Simulation summary

## elementary step Co(NO)* + * → Co* + NO* on CoSi₂(110) (Co/Si termination)
RPBE//rev-vdW-DF2 results
remark: this method puts whole depositions too far uphill
surface reaction energy ΔE, each adsorbate in its own cell: -0.85 eV

## α-cristobalite SiO₂(101) surface with a single-silanol density of 4.9 nm⁻², reaction O-W(NtBu)2(NMe2)* + O3 → O-W(NtBu)2(NMeCH2-OOOH)* (oxidant's insertion; following O-H* + W(NtBu)2(NMe2)2 → O-W(NtBu)2(NMe2)* + HNMe2; the grafted W is bonded to one O of the surface), 1.63 nm² surface cell
r2SCAN+rVV10 results
remark: not checked against measurements
energy of the product relative to the separated reactants: -2.05 eV
best-site reaction energy, separated reactants to product (best of the sites found): -2.57 eV

## fluorinated α-Al₂O₃(0001) with 15.3 F/nm², ligand transfer F* + TiCl4 → Cl* + TiFCl3, which hands Cl to a top Al atom (originally bonded to 3 O and 3 F; already with 2 Cl in place of as many F), 1.37 nm² surface cell
RPBE//r2SCAN+rVV10 results
remark: not checked against measurements; a state may be metastable
net reaction energy including product desorption, relative to the separated reactants, for the lowest-energy surface form found: 1.34 eV

## the reaction Si3H8* → SiH3SiH2SiH2* + H* on Ni/Si-terminated NiSi(111) precovered with 1.3 iPr-amd per nm², 1.54 nm² cell, iPr-amd: N,N'-diisopropylacetamidinate
r2SCAN+rVV10//rev-vdW-DF2 results
remark: not checked against measurements; an adsorbed state may be short-lived; only a state on top of the layer, and a chemisorbed one may have been missed; it may split as it lands
surface reaction energy ΔE, each adsorbate in its own cell: -1.57 eV

## formation of Me-amd* and Si* from SiC(CH₃)(NCH₃)₂* on the (0001) surface of cobalt, Me-amd: N,N'-dimethylacetamidinate
r2SCAN+rVV10//rev-vdW-DF2 results
remark: not checked against measurements
surface reaction energy ΔE, each adsorbate in its own cell: -0.81 eV

## a-Al₃O₃N, reaction Al-O + NH3 → Al-NH2 + H-O of one molecule with one Al-O bond, for a single 1.98 Å bond selected for its low transition-state energy, attacked Al coordinated by 4 O and 1 N, leaving O by 3 Al at 89° and 138° to that bond
r2SCAN on r2SCAN+rVV10 geometries results
remark: the same calculation in r2SCAN+rVV10 missed its lab check on reaction energies; a learned potential made the glass; other bonds change too; the search is unsure in glasses with a metal; the attacked bond doesn't fully break
overall reaction energy from the free gas molecule and guest-free glass to the product (negative if downhill): 0.74 eV

## silicon-rich hydrogenated amorphous silicon nitride (SiN:H) with 13% H (modelled as Si52N56H16), reaction Si-H + H2 → Si-H + H2 of one molecule with one Si-H bond, at one 1.48 Å bond picked as typical, with the attacked Si bonded to 1 H and 3 N, and the leaving H to 1 Si
PBE0-D3(BJ) on r2SCAN+rVV10 geometries results
remark: the same calculation in r2SCAN+rVV10 missed its lab check on reaction energies; the glass is a bond-switching model; an exchange, so it measures only a rearrangement of the glass
energy of reaction (referenced to the free gas and pristine glass, with the byproduct desorbed to the gas phase, negative when favorable): 0.00 eV

## Rh(acac)2(a) + O(a) = Rh(acac)(a) + CH₃C(O)₂CHC(CH₃)O(a) on Rh(100), acac: acetylacetonate
RPBE//rev-vdW-DF2 results
remark: this method puts whole depositions too far uphill
surface reaction energy ΔE, each adsorbate in its own cell: 0.19 eV

## reaction CuI* + H* → Cu* + HI* on Al/Cu-terminated θ-CuAl2(101)
r2SCAN+rVV10//rev-vdW-DF2 results
remark: this method puts whole depositions too far uphill
surface reaction energy ΔE, each adsorbate in its own cell: 1.94 eV

## otherwise unpassivated GaSb(110) surface, reaction AsH2* + H* → AsH* + H2(g) (elimination from an adsorbed fragment; the group's H leaves with the other site's H) at two bonded surface atoms (Ga-AsH2 and Sb-H), 1.58 nm² surface cell
HSE06-D3(BJ)//r2SCAN+rVV10 results
remark: not checked against measurements
best-site reaction energy, products separated: 0.35 eV

## transfer of PF₃ from adsorbed Pt(PF₃) to the Pt(111) surface, leaving a Pt adatom
RPBE//rev-vdW-DF2 results
remark: this method puts whole depositions too far uphill
surface reaction energy ΔE, each adsorbate in its own cell: 0.52 eV

## Ni–I bond cleavage in adsorbed NiI, leaving Ni* and I*, on Ni₂Al₃(101̄1) with Al termination
RPBE//rev-vdW-DF2 results
remark: this method puts whole depositions too far uphill
surface reaction energy ΔE, each adsorbate in its own cell: 0.24 eV

## reaction Zr(CH₃)₂* → Zr(CH₃)* + CH₃* on Al-terminated D0₂₃-ZrAl₃(110)
rev-vdW-DF2 results
remark: this method puts whole depositions too far uphill
surface reaction energy ΔE, each adsorbate in its own cell: 0.49 eV

## OH-covered wurtzite ZnO(0001) with 5.6 bridging OH groups per nm², reaction OH* + AcOH → OAc* + H2O (surface group's replacement), 1.08 nm² surface cell
HSE06-D3(BJ)//r2SCAN+rVV10 results
remark: not checked against measurements; the polar slab has an unscreened field; the product isn't quite the equation's
E_rxn (separated products vs. separated reactants): -1.05 eV
reaction energy ΔE, separated reactants → adsorbed products (before desorption): -2.21 eV
desorption energy of the gaseous product: 1.16 eV

## SiCl₄* → SiCl₃* + Cl* on Ni-precovered, Si-terminated NiSi₂(111) (15.6 Ni/nm²), surface cell area 1.15 nm²
RPBE//rev-vdW-DF2 results
remark: not checked against measurements
surface reaction energy ΔE, each adsorbate in its own cell: -0.96 eV

## Si0.5Ge0.5(100)-(2×1), with one F on each dimer atom, etch step (*Ge)(*GeF)(*Si)SiF + F(g) → (*Ge)(*GeF)SiF2 + *Si• (F• breaking the Si-Si back bond), at a site where one Si atom starts bonded to F at 1.59, Si at 2.36, Ge at 2.39, Ge at 2.47 Å, 1.22 nm² cell
r2SCAN+rVV10 results
remark: not checked against measurements; a structure isn't fully relaxed; its electronic state is in doubt; one random arrangement of the alloy
E(product) − E(separated reactants): -3.73 eV

## the reaction SiClF3* → SiClF2* + F* on Si/Ti-terminated Ti5Si3(0001)
optB88-vdW//rev-vdW-DF2 results
remark: not checked against measurements; the program warned about an electronic state
surface reaction energy ΔE, each adsorbate in its own cell: -1.42 eV

## Si(100)(2×1)-F, one F atop each dimer atom, etch step F(g) → F (on the site's own Sn), with none of the surface's bonds parted (the first reaction of F• near the Sn-Si back bond of (*Si)2SnF2; once the site has reacted with 1 F2; Sn in place of the reacting Si atom), 1.18 nm² surface cell
RPBE//r2SCAN+rVV10 results
remark: not checked against measurements; its electronic state is in doubt
E(product) − E(separated reactants): -3.07 eV

## the reaction HfH(cyclo[CCHCHCHCH])(NH)* → HfH(cyclo[CCHCHCHCH])* + NH* on Hf/N-terminated HfN(100)
rev-vdW-DF2 results
remark: this method puts whole depositions too far uphill
surface reaction energy ΔE, each adsorbate in its own cell: 2.05 eV

## Ge(111) covered by 1 ML H (one per top Ge atom), etch step (*Ge)SiF3 + F(g) → *Ge• + SiF4(g) (F• breaking the last Si-Ge back bond, from the Si side), 1.25 nm² surface cell
RPBE//r2SCAN+rVV10 results
remark: not checked against measurements; its electronic state is in doubt
reaction energy at infinite separation of both reactants and products: -4.42 eV
reaction energy before product desorption, relative to the separated reactants: -4.36 eV
product desorption energy: -0.06 eV

## loss of one H atom from adsorbed AlH(CH₃)₂F to the Al/Ru-terminated RuAl(110) surface, leaving Al(CH₃)₂F* and H*
rev-vdW-DF2 results
remark: this method puts whole depositions too far uphill
surface reaction energy ΔE, each adsorbate in its own cell: -0.67 eV

## the reaction CHCHNH2* → CHCHNH* + H* on Al-terminated NiAl(100)
r2SCAN+rVV10//rev-vdW-DF2 results
remark: not checked against measurements
surface reaction energy ΔE, each adsorbate in its own cell: -0.45 eV

## clean GaAs(110), etch step (*As)2(*AsH)GaCl → the surface without it + GaCl(g) (GaCl leaving; once the site has reacted with 1 HCl), 1.35 nm² surface cell
rev-vdW-DF2//r2SCAN+rVV10 results
remark: not checked against measurements; it's only for a move to another site
ΔE_r with products still adsorbed: 1.26 eV

## a-GeSe, reaction Ge-Se + H2 → Ge-H + H-Se of one molecule with one Ge-Se bond, single site chosen for a low-energy product: bond length 2.4 Å, Ge under attack with 4 Se neighbors, departing Se with 2 Ge neighbors and a bond angle of 94°
r2SCAN on r2SCAN+rVV10 geometries results
remark: the same calculation in r2SCAN+rVV10 missed its lab check on reaction energies; a learned potential made the glass
overall reaction energy from the free gas molecule and guest-free glass to the product (negative if downhill): 0.18 eV

## CCCH₂CH₂CH(O)CO* → CCCH₂CH₂CHO* + CO* on Ir(100)
RPBE//rev-vdW-DF2 results
remark: not checked against measurements
surface reaction energy ΔE, each adsorbate in its own cell: -1.18 eV

## NH₂/NH-terminated β-Si₃N₄(0001) (6.0 and 6.0 nm⁻², respectively), etch step (*N)2(*NH)SiF + HF(g) → (*N)2SiF2···*NH2 (HF adding across the Si-N back bond (to *NH), with a neighbouring group of the surface as the proton's relay), 1.50 nm² surface cell
rev-vdW-DF2//r2SCAN+rVV10 results
remark: not checked against measurements; other bonds change too
E(product) − E(separated reactants): 0.16 eV

## a-HfAl₂O₅, reaction Hf-O + NH3 → Hf-NH2 + H-O of one molecule with one Hf-O bond, one typical reaction site, bond length 2.07 Å, first shell of the attacked Hf: 7 O, of the leaving O: 1 Al and 2 Hf at 109° and 114° to the bond
r2SCAN+rVV10 results
remark: this method missed its lab check on reaction energies; a learned potential made the glass; other bonds change too; the search is unsure in glasses with a metal; the molecule splits at another bond first; the attacked bond doesn't fully break
overall reaction energy from the free gas molecule and guest-free glass to the product (negative if downhill): 1.82 eV

## hydrogen transfer to the surface (AlH(CH₃)₂* → Al(CH₃)₂* + H*) on Al-terminated Al₃Ti(110) with an initial Al adatom density of 17.1 nm⁻², surface cell area 1.4 nm²
RPBE//rev-vdW-DF2 results
remark: this method puts whole depositions too far uphill
surface reaction energy ΔE, each adsorbate in its own cell: 0.29 eV

## the reaction CH3CHCH3* → CH3CHCH2* + H* on N/Ti-terminated TiN(100)
r2SCAN+rVV10//rev-vdW-DF2 results
remark: not checked against measurements
surface reaction energy ΔE, each adsorbate in its own cell: 0.80 eV

## reaction Ti(CH3)Cl3* + Si* → Ti(CH3)Cl2* + SiCl* on Si/Ti-terminated C54-TiSi2(131) (axes a < b < c)
optB88-vdW//rev-vdW-DF2 results
remark: this method puts whole depositions too far uphill
surface reaction energy ΔE, each adsorbate in its own cell: 0.11 eV

## Ta(110) with 3.3×10¹⁴ F/cm² on its terrace, etch step *TaF + *F → TaF2(g) (the Ta is an adatom, and takes F from the terrace), 1.23 nm² surface cell
RPBE//r2SCAN+rVV10 results
remark: not checked against measurements; its electronic state is in doubt
ΔE_rxn before desorption of the products: 0.05 eV
reaction energy to the most stable adsorbed product state found: -0.50 eV

## W(C₂H₄)Cl₅* → WCl₅* + C₂H₄* on W(110)
rev-vdW-DF2 results
remark: this method puts whole depositions too far uphill
surface reaction energy ΔE, each adsorbate in its own cell: -3.64 eV